First-principles data

compound, space group, theory, remark, enthalpy of mixing ΔH_mix from the R-3m end members Sr2TeI2 and Sr2SeI2 [meV/atom]
I6 Se1 Sr6 Te2, C2/m, rMS-RPBEl, doubtful: it includes the strain energy of another functional's geometry, 4.405